Calculated properties

With PET-OMat-S (machine-learned potential), we obtain for SrHfIrAl (F-43m) (remark: without LO-TO splitting) a top optical phonon of 265 cm-1.